| Formula | Space group | Case | Theory | Result |
|---|---|---|---|---|
| Zn$_{2}$HgMg$_{2}$Se$_{5}$ | I$\bar{4}$m2, No. 119 | - | DFT-r2SCAN | shear elastic modulus 20 GPa; Young's modulus of elasticity 54 GPa |
| Zr6Ni16Al7 | Fm-3m | - | DFT-r2SCAN | bulk modulus K 170 GPa |
| (101)-oriented NiMo$_{9}$Si$_{6}$ surface | I$\bar{4}$2m, No. 121 | without spin polarization | DFT-r2SCAN | surface formation energy 2.34 J m⁻² |
| ZnMg$_{2}$S$_{3}$ | Cc, No. 9 | - | the study of doping limits (r²SCAN, against HSE06's band edges) | n-type doping limit below the CBM 0.114 eV; p-type doping limit above the VBM 0.29 eV |
| (10$\bar{1}$0)-oriented Zr$_{2}$SiN surface | P6$_{3}$/mmc, No. 194 | - | DFT-r2SCAN | electron work function 3.30 eV |
| ZnGeTeO6 | P312 | - | DFT-HSE06 | computed band-gap energy 3.93 eV |
| B2 ZnRh | - | - | DFT-r2SCAN | ρ$_{calc}$ 10.50 g/cc; energy relative to competing phases -40 meV per atom; cohesive energy E$_{c}$ 3.89 eV per atom; DOS(E$_{F}$) 0.47 per eV per atom |
| (001)-oriented Rh$_{2}$TaSr surface | P4/mmm, No. 123 | - | DFT-r2SCAN | surface formation energy 0.47 J m⁻² |
| FeNi5 | C2/m | (001) surface | DFT-r2SCAN | surface formation energy 2.47 J m⁻² |
| cobalt monophosphide (CoP) | Pnma, No. 62 | - | DFT-r2SCAN | bulk modulus K 200 GPa |
| Ga$_{4}$ZnAs$_{4}$S | R3m, No. 160 | - | r²SCAN+rVV10 | computed band-gap energy 1.08 eV |
| V$_{2}$PdO$_{6}$ | C2/c, No. 15 | - | DFT-HSE06 | computed band-gap energy 1.95 eV |
| AgCu$_{4}$Sr | Cmmm, No. 65 | - | DFT-r2SCAN | formation enthalpy -0.07 eV per atom |
| SrGa4O7 | C2/c | - | r²SCAN+rVV10 | shear elastic modulus 36 GPa; Young's modulus of elasticity 98 GPa |
| CoCu$_{2}$LaBa$_{2}$O$_{7}$ | Ima2, No. 46 | - | DFT-r2SCAN | net magnetization 0.01 Bohr magnetons per atom |
| V12Ga3Ge | Pmmm | (112) surface | DFT-r2SCAN | electron work function 3.94 eV |
| BiLuO$_{4}$ | P2/c, No. 13 | - | DFT-r2SCAN | ρ$_{calc}$ 9.82 g/cc; energy relative to competing phases -19 meV per atom; cohesive energy E$_{c}$ 5.18 eV per atom |
| Sn$_{2}$Ru | I4/mcm, No. 140 | - | DFT-r2SCAN | bulk modulus K 133 GPa |
| (10$\bar{2}$)-oriented Pt$_{2}$BaP$_{3}$ surface | P2$_{1}$/c, No. 14 | - | r²SCAN+rVV10 | surface formation energy 1.09 J m⁻² |
| rock-salt ZrN | Fm-3m | dilute Pt solute | DFT-r2SCAN | enthalpy of dissolution per Pt atom 2.17 eV; Pt solution enthalpy at saturation 4.07 eV; ΔV per Pt atom 17.6 Å3 |
| Pt5InSi | P4/mmm | (112) surface | DFT-r2SCAN | oxygen adsorption energy calculated with the r²SCAN functional 0.244 eV; *OOH adsorption energy ΔE from r2SCAN 3.04 eV; r²SCAN adsorption energy difference ΔE_O − ΔE_OOH -2.80 eV |
| (111)-oriented MgC$_{20}$N$_{2}$F$_{28}$ surface | P$\bar{1}$, No. 2 | - | r²SCAN+rVV10 | surface formation energy 0.11 J m⁻² |
| (001)-oriented Ir$_{2}$Zr$_{2}$Ca surface | I4/mmm, No. 139 | - | the study of adsorption in BEEF-vdW (on RPBE's structures) | standard deviation of the hydrogen adsorption energy over the BEEF-vdW ensemble 0.06 eV |
| (100)-oriented monoclinic zinc diphosphide surface | - | - | HSE06, as a correction to r²SCAN+rVV10 | IP (HSE06) 4.73 eV; hybrid-functional (HSE06) electron affinity at the most stable facet 3.28 eV |